Computed values

crystal & space group & functional & result \\
\hline
MgTeO$_{3}$ (magnesium tellurite) & Pnma, no. 62 & r2SCAN meta-GGA & mean net atomic charge of Mg from Bader analysis 1.77 e; mean net atomic charge of Te from Bader analysis 2.32 e; mean net atomic charge of O from Bader analysis -1.36 e \\
Ba2IrPd3Sb4 & P-4m2 & r2SCAN meta-GGA & mean net atomic charge of Ba from Bader analysis 1.30 e; mean net atomic charge of Ir from Bader analysis -0.92 e; mean net atomic charge of Pd from Bader analysis -0.60 e; mean net atomic charge of Sb from Bader analysis 0.03 e \\
V$_{3}$MoAl & P$\bar{1}$, no. 2 & r2SCAN meta-GGA & mean net atomic charge of V from Bader analysis 0.28 e; mean net atomic charge of Mo from Bader analysis -0.73 e; mean net atomic charge of Al from Bader analysis -0.10 e \\
Sc$_{2}$CoCuGa$_{4}$ & Amm2, no. 38 & r2SCAN meta-GGA & mean net atomic charge of Sc from Bader analysis 1.54 e; mean net atomic charge of Co from Bader analysis -0.85 e; mean net atomic charge of Cu from Bader analysis -0.80 e; mean net atomic charge of Ga from Bader analysis -0.36 e \\
Ba$_{2}$RhZn & R3m, no. 160 & r2SCAN+rVV10 & mean net atomic charge of Ba from Bader analysis 0.80 e; mean net atomic charge of Rh from Bader analysis -1.32 e; mean net atomic charge of Zn from Bader analysis -0.25 e \\
Pb5MnS6 & C2/m & r2SCAN+rVV10 & mean net atomic charge of Pb from Bader analysis 1.04 e; mean net atomic charge of Mn from Bader analysis 1.28 e; mean net atomic charge of S from Bader analysis -1.08 e \\
Zr$_{6}$SnTe & Pm$\bar{3}$, no. 200 & r2SCAN meta-GGA & mean net atomic charge of Zr from Bader analysis 0.54 e; mean net atomic charge of Sn from Bader analysis -1.68 e; mean net atomic charge of Te from Bader analysis -1.54 e \\
Rb2AgBrCl6 & I4/mmm & r2SCAN+rVV10 & mean net atomic charge of Rb from Bader analysis 0.90 e; mean net atomic charge of Ag from Bader analysis 0.75 e; mean net atomic charge of Br from Bader analysis 0.52 e; mean net atomic charge of Cl from Bader analysis -0.51 e \\